At the r²SCAN level, Mg2Pt2ZnSi in Ibam shows a nearest neighbours (Pt–Si) of 2.37 Å, a nearest neighbours (Zn–Zn) of 2.62 Å and a nearest neighbours (Mg–Pt) of 2.80 Å.
According to r²SCAN, KCuAsO4 in I-4 has a nearest neighbours (As–O) of 1.70 Å, a nearest neighbours (Cu–O) of 1.94 Å and a nearest neighbours (K–O) of 2.65 Å.
According to r²SCAN, Ba2CoAgN in P4/mmm, tetragonal has a nearest neighbours (Co–N) of 1.79 Å, a nearest neighbours (Ba–N) of 2.91 Å and a nearest neighbours (Ba–Ag) of 3.41 Å.
According to r²SCAN, CaLa3Sn12 in P4/mmm, tetragonal has a nearest neighbours (Ca–Sn) of 3.34 Å, a nearest neighbours (Sn–Sn) of 3.34 Å and a nearest neighbours (La–Sn) of 3.38 Å.
At the r²SCAN level, BaCa3Ni in Pm-3m, cubic shows a nearest neighbours (Ca–Ni) of 2.86 Å and a nearest neighbours (Ba–Ca) of 4.04 Å.
At the r²SCAN level, CaCu2Al3 in Cmcm, orthorhombic shows a nearest neighbours (Cu–Al) of 2.45 Å and a nearest neighbours (Ca–Al) of 3.24 Å.
According to r2SCAN+rVV10, Rb2PoBr2Cl4 in I4/m has a nearest neighbours (Po–Cl) of 2.61 Å, a nearest neighbours (Po–Br) of 2.76 Å and a nearest neighbours (Rb–Cl) of 3.41 Å.
According to r²SCAN, Ti6Pd5Pt in Cmmm, orthorhombic has a nearest neighbours (Ti–Pd) of 2.77 Å and a nearest neighbours (Ti–Pt) of 2.77 Å.